Formula & System & Functional & Remark & Core-level F 1s binding-energy shift (relative to F bonded to H in gaseous HF) [eV] \\
\hline
clean (-111) face of ZrO$_2$ in the monoclinic phase & F atom (bonded to H, and to Zr of the surface; donating an H bond to O) of intact adsorbed HF, adsorbate coverage of 0.75 per nm² & PBEsol ΔSCF on r²SCAN+rVV10 geometries & not checked against measurements; at best metastable, as a reacted form is lower & -3.36 \\